dried amorphous SiO2 surface with strained, exposed Si and a free OH density of 1.4 nm⁻², C atom (bonded to H and 2 C; one of 5 alike) of intact adsorbed PhSH, coverage 0.69 per nm² by HSE06 ΔSCF on r²SCAN+rVV10 geometries (remark: its lab check passed, but had no case like this; one small patch, and a learned potential made the glass; the surface is metastable, as it has a lower form) -> EB(C 1s) (adsorbate-free surface E_vac = 0, calibrated to one experimental line) 290.82 eV
bare Mo(110), C atom (bonded to H, 2 C and Mo, and to Mo of the surface; C-C 1.43 to 1.48 Å, C-Mo 2.24 Å, C-surface Mo 2.32 Å) of intact adsorbed Mo(C6H6)2, coverage 0.89 per nm² by r²SCAN ΔSCF on r²SCAN+rVV10 geometries (remark: its lab check passed, but had no case like this; partly dissociated, with a bond stretched by over 18%; at best metastable, as a reacted form is lower) -> binding energy of the C 1s photoemission line (zero at the Fermi level, calibrated using one measured line) 284.68 eV
bare Si(100), with buckled dimers (p(2×2)), C atom (bonded to H and 2 C, and to Si of the surface) of intact adsorbed RuCp2, coverage 0.85 per nm² by HSE06 ΔSCF on r²SCAN+rVV10 geometries (remark: its lab check passed, but had no case like this; partly dissociated, with a bond stretched by over 18%) -> EB(C 1s) (adsorbate-free surface E_vac = 0, calibrated to one experimental line) 289.24 eV
OH-terminated amorphous Al2O3 (7.2 OH nm⁻²), C atom (bonded to 3 H and Si; one of 3 alike) of intact adsorbed SiMe3(OH), coverage 0.90 per nm² by HSE06 ΔSCF on r²SCAN+rVV10 geometries (remark: its lab check passed, but had no case like this; one small patch, and a learned potential made the glass; the surface is metastable, as it has a lower form) -> EB(C 1s) (adsorbate-free surface E_vac = 0, calibrated to one experimental line) 290.17 eV
bare Ru(0001), C atom (in C3H7Cl2Si; bonded to 3 H and C) of reacted Si(nPr)Cl3 (split into C3H7Cl2Si (on Ru) and Cl (on Ru)), coverage 0.99 per nm² by RPBE ΔSCF on r²SCAN+rVV10 geometries (remark: its lab check passed, but had no case like this; other products may be lower; the hole is probably overscreened in this small cell; a charge-transfer final state, so the main line may lie higher) -> binding energy of the C 1s photoemission line (zero at the Fermi level, calibrated using one measured line) 285.00 eV
OH-terminated amorphous HfO2 (6.7 OH nm⁻²), C atom (bonded to 3 H and C; one of 3 alike) of intact adsorbed NEt3, coverage 0.84 per nm² by PBEsol ΔSCF on r²SCAN+rVV10 geometries (remark: its lab check passed, but had no case like this; one small patch, and a learned potential made the glass) -> EB(C 1s) (adsorbate-free surface E_vac = 0, calibrated to one experimental line) 289.57 eV
Ir(111)-(2×2) with 0.25 ML of O in fcc sites, C atom (bonded to O and 2 C) of intact adsorbed acetone, coverage 0.98 per nm² by PBEsol ΔSCF on r²SCAN+rVV10 geometries -> binding energy of the C 1s photoemission line (zero at the Fermi level, calibrated using one measured line) 286.01 eV
bare Rh(111) surface, C atom (bonded to 3 H and Si; one of 3 alike) of intact adsorbed SiMe3(NMe2), coverage 1.01 per nm² by r²SCAN ΔSCF on r²SCAN+rVV10 geometries (remark: its lab check passed, but had no case like this) -> binding energy of the C 1s photoemission line (zero at the Fermi level, calibrated using one measured line) 284.00 eV